Calculated properties

Compound & Symmetry & System & Functional & Bulk modulus [GPa] \\
\hline
Cu$_2$NiIr & Cm & - & SevenNet-0 (machine-learned potential) & 189 \\
Ga2AlP3 & Imm2 & on the lattice of Ga2AlAs3 & SevenNet-l3i5 (machine-learned potential) & 40 \\